First-principles data

compound	space group	case	theory	result
MnFe₂O₄ (manganese iron oxide)	Pm	(001) surface plane	r2SCAN+U	γ_surf 1.18 J m-2
Ag₃Ga₂P₃ (silver gallium phosphide)	P1	-	r2SCAN+rVV10	E_hull (compound itself excluded from the hull) 61 meV/atom; density of states at the Fermi energy 0.10 per eV per atom
Ti₈MnB₁₈ (titanium manganese boride)	R-3m	-	r2SCAN	magnetic moment per atom 0.12 μB/atom
Sc₂Br₃ (scandium bromide)	C2/m	-	r2SCAN+rVV10	calculated band-gap energy 0.66 eV